{"compound": "LiY2Ir", "space_group": "Fm-3m, cubic", "method": "r2SCAN meta-GGA", "ε2^inter(0.5 eV)": 27, "ε2^inter(0.75 eV)": 22, "ε2^inter(1 eV)": 19, "ε2^inter(1.25 eV)": 16, "ε2^inter(1.5 eV)": 13, "ε2^inter(2 eV)": 10}
{"compound": "Ca5Ga2Ge5", "space_group": "C2/m", "method": "r2SCAN meta-GGA", "ε2^inter(0.5 eV)": 26, "ε2^inter(0.75 eV)": 25, "ε2^inter(1 eV)": 26, "ε2^inter(1.25 eV)": 21, "ε2^inter(1.5 eV)": 16, "ε2^inter(2 eV)": 21}
{"compound": "Sc4TiAl3", "space_group": "P4/mmm, tetragonal", "method": "r2SCAN meta-GGA", "ε2^inter(0.5 eV)": 21, "ε2^inter(0.75 eV)": 25, "ε2^inter(1 eV)": 24, "ε2^inter(1.25 eV)": 24, "ε2^inter(1.5 eV)": 30, "ε2^inter(2 eV)": 23}
{"compound": "LaMgNi2Zn2", "space_group": "P-3m1", "method": "r2SCAN meta-GGA", "ε2^inter(3 eV)": 11, "ε2^inter(5 eV)": 5.6}
{"compound": "Sc2AgAu", "space_group": "P4/mmm", "method": "r2SCAN meta-GGA", "ε2^inter(3 eV)": 7.7, "ε2^inter(5 eV)": 6.4}
{"compound": "Eu3Rh2B2N3", "space_group": "I4/mmm, tetragonal", "method": "r2SCAN meta-GGA", "ε2^inter(3 eV)": 6.2, "ε2^inter(5 eV)": 4.9}
{"compound": "hexagonal niobium diboride", "method": "r2SCAN meta-GGA", "ε2^inter(0.5 eV)": 58, "ε2^inter(0.75 eV)": 33, "ε2^inter(1 eV)": 23, "ε2^inter(1.25 eV)": 19, "ε2^inter(1.5 eV)": 18, "ε2^inter(2 eV)": 19}
{"compound": "Ba2ZnSi", "space_group": "P21/m, monoclinic", "method": "r2SCAN meta-GGA", "ε2^inter(3 eV)": 9.9, "ε2^inter(5 eV)": 5.0}